Calculated properties

amorphous Al<sub>2</sub>O<sub>3</sub> surface with an OH density of 7.2 nm⁻², inhibitor layer of acetylacetone (enol) (bound by Hacac + OH* → C5H7O2* + H2O), 1.11 nm² cell | r2SCAN+rVV10 (remark: this method missed its lab check on layers' densities and losses; one patch of a glass that a learned potential made; the slab has a lower form) | saturation coverage, until sites run out or further molecules gain over 0.8 eV less than the first 3.6 molecules per nm²
bare (110) face of tungsten, inhibitor layer of pyridine (bound by pyridine → C5H4N* + ½ H2), 1.48 nm² cell | optB88-vdW//r2SCAN+rVV10 (remark: r2SCAN+rVV10 missed its lab check on layers' densities and losses) | saturation coverage, until sites run out or further molecules gain over 2.0 eV less than the first 4.7 molecules per nm²
bare (0001) face of ruthenium, inhibitor layer of ethanethiol (bound by EtSH → C2H5S* + ½ H2), 1.57 nm² cell | RPBE//r2SCAN+rVV10 (remark: r2SCAN+rVV10 missed its lab check on layers' densities and losses) | saturation coverage, until sites run out or further molecules gain over 1.9 eV less than the first 5.7 molecules per nm²
bare Mo(110), inhibitor layer of octylphosphonic acid (bound by OctPO3H2 → PC8H18O3* + ½ H2), 1.54 nm² cell | rev-vdW-DF2//r2SCAN+rVV10 (remark: r2SCAN+rVV10 missed its lab check on layers' densities and losses) | saturation coverage, until sites run out or further molecules gain over 2.0 eV less than the first 5.9 molecules per nm²